First-principles data

Calculations on SnSi3Ge4 in #121 (+3.6% shear strain between [001] and [110]) with SevenNet-0 (machine-learned potential) yield a lowest optical-branch frequency at the BZ center (negative for an imaginary mode) of 84.90 1/cm.
With GFN1-xTB (tight binding), we obtain for SnSi5C6 in P3m1 a lowest optical-branch frequency at the BZ center (negative for an imaginary mode) of 81.21 1/cm.
Calculations on Ni3Pd in P63/mmc with SevenNet-l3i5 (machine-learned potential) yield a lowest optical-branch frequency at the BZ center (negative for an imaginary mode) of 76.22 1/cm.
With SevenNet-l3i5 (machine-learned potential), we obtain for ScGaO3 in #155 (on the lattice of ScAlO3) a lowest optical-branch frequency at the BZ center (negative for an imaginary mode) of 182.0 1/cm.
Calculations on a sheet of HfS2 (+1.5% biaxial strain in its plane) with MS2 yield a lowest optical-branch frequency at the BZ center (negative for an imaginary mode) of 153.1 1/cm.
Calculations on PbSnSSe in #25 (-0.75% biaxial strain in the (001) plane) with DFT-PBE yield a lowest optical-branch frequency at the BZ center (negative for an imaginary mode) of 34.21 1/cm.
With DFT (LDA), we obtain for β-SiC (+2.4% uniaxial strain along [001], other dimensions held) a lowest optical-branch frequency at the BZ center (negative for an imaginary mode) of 775.8 1/cm.
Calculations on SnGeSeTe in #160 (+2% uniaxial strain along [0001]) with DFT (LDA) yield a lowest optical-branch frequency at the BZ center (negative for an imaginary mode) of 69.76 1/cm.